Calculated properties

| compound | symmetry | case | functional | remark | result |
|---|---|---|---|---|---|
| an O vacancy near the interface of Al2O3 on Al0.25Ga0.75N(0001) | - | 1.1 Å into the amorphous Al2O3 from interface 2, the N face, (000-1), of Al0.25Ga0.75N against Al2O3 | TASK | one site in one model; shallow levels aren't counted; a nearby site is lower; a lower state of another sort isn't counted; the defect moves or rebonds away from this site; a lower structure may be missing | thermodynamically stable charge state for EF at the Al0.25Ga0.75N valence band maximum 2 e; q (EF at Al0.25Ga0.75N CBM) -1 e |
| dissociation of H3NSO3 into H⁺ and H2NSO3⁻ in aqueous solution | - | ligand, in any protonation state: sulfamate | ωB97M-V/SMD//B3LYP-D4 with no outer waters and a literature proton hydration energy | this method missed its lab check; the method's mean absolute error on like measurements is 3.0 log units | pK_a at 25 °C -1.9; standard reaction Gibbs energy at 25 °C -10.7 kJ/mol |
| gas-phase reaction Rh(CH2CHCH2)3 → Rh(CH2CHCH2) + CH2CHCH2CH2CHCH2 | - | - | transition-state theory on CCSD(T)//PBE0-D3(BJ) with Lindemann falloff | the same calculation in ωB97M-V missed its lab check on main-group rates; the saddle lies below the separated products | log10(k/s⁻¹) at 300 °C and 100 Pa N2 -1.0 |
| monoclinic ZrO2 | P21/c | Al on Zr's site, charge 0, spin 1/2, about C1 symmetry, nucleus: Zr with 7 O at 2.04 to 2.30 Å, 4.77 Å from the atom with the most spin | hybrid DFT (HSE06) | a lower, rearranged state exists; the isotropic part is numerically unsure by about 3 MHz; the isotropic part lacks core polarization | ⁹¹Zr principal hyperfine coupling constant of smallest magnitude 0.18 MHz; ⁹¹Zr hyperfine interaction tensor eigenvalue of second-largest magnitude 0.24 MHz; A(⁹¹Zr) principal value (largest in magnitude) -1.27 MHz |
| amorphous In2O3 | - | O atom (neighbours In at 2.04 Å (which has 5 O), In at 2.07 Å (5 O), In at 2.16 Å (5 O); 2.89 Å from the defect) at an O vacancy (charge 0; the missing O was bonded to 4 In; nearest metals In at 1.6 Å, In at 2.1 Å, In at 2.1 Å and In at 2.7 Å), 1 eV broadening, energy scale calibrated to ZnO's measured peak | LAK with a full core hole on r2SCAN geometries | not checked against measurements; a learned potential made the glass; it may ionize in a larger cell | σ_peak (O K-edge absorption, 1st of 3 peaks) 0.98 Mb; oxygen K-edge photoabsorption cross section at peak 2 of 3 0.66 Mb; O K-edge XANES intensity at the top of peak 3 of 3 (as a cross section) 0.39 Mb |
| HCl on Cl-precovered Ru(0001) (7.9 Cl/nm²) | - | 1.02 nm² cell | optB88-vdW//rev-vdW-DF2 | the same calculation in rev-vdW-DF2 missed its lab check on clean surfaces; an adsorbed state may be short-lived; it binds differently on the clean surface | weakening of adsorption relative to the clean surface (positive if weaker) 0.16 eV |
| gas-phase reaction [Lu(NH2)3]2 → 2 Lu(NH2)3 | - | - | ωB97M-V//PBE0-D3(BJ) | not checked against measurements | reaction enthalpy for dissociation at 298 K 285.2 kJ/mol; reaction Gibbs energy, ΔrG, at T = 298 K and p = 1 bar 223 kJ/mol; reaction Gibbs energy, ΔrG, at T = 500 K and p = 1 bar 179 kJ/mol; reaction Gibbs energy, ΔrG, at T = 700 K and p = 1 bar 136 kJ/mol |
| wurtzite GaN | P63mc | interstitial Mg, charge +2, no free-carrier scattering, averaged over directions | PBEsol (partly with r2SCAN force constants) + T-matrix and Boltzmann transport | the same calculation in r2SCAN missed its lab check on dopants that give free carriers; the defect's scattering is probably a little low | defect density required to reduce the lattice thermal conductivity by 10% at room temperature 5.7e+18 cm^-3; defect density required to reduce the lattice thermal conductivity by 50% at room temperature 1.1e+20 cm^-3 |
| N4 Si3 | - | N knock-on, β-Si3N4 structure, off the threefold axes, bonded to 3 Si, 182-atom cell at 0 K, kicked about 3° off [11-20], 60° from pointing at a bonded neighbour, on a line that passes 1.4 Å from the N atom 2.5 Å ahead, one trajectory after a recoil of 24.8 eV | RPBE on r2SCAN geometries | not checked against measurements | excess potential energy ΔE_pot over the pristine lattice at the trajectory's highest-energy snapshot 18.43 eV |
| the gas-phase dissociative ionization e⁻ + HfCp(OH) → HfCp + OH⁺ + 2 e⁻ | - | - | PBE0-D3(BJ)//ωB97X-D3(BJ) | not checked against measurements | thermochemical threshold at 0 K 18.57 eV |
| magnesium- and zirconium-codoped wurtzite AlN, with 16.7% and 16.7% of cation sites occupied, respectively | - | (0001) film at +3% biaxial strain, one quasi-random Al32Mg8Zr8N48 cell, single domain | r2SCAN+rVV10 | - | clamped-ion piezoelectric constant e33 -0.26 C/m²; relaxed-ion minus clamped-ion piezoelectric constant e33 3.67 C/m²; clamped-ion elastic constant C33 345 GPa |
| Ga atom dissolved interstitially in amorphous Ti42C17N41 | - | relaxed from the largest voids, mean over sites | DFT (r2SCAN) | a learned potential made the glass | QTAIM charge of Ga at the equilibrium position 0.79 e; V_Bader(Ga) at the energy minimum 14.0 Å³; Ga magnetic moment at the energy minimum 0.0 μB; relaxed NN distance around Ga 2.01 Å |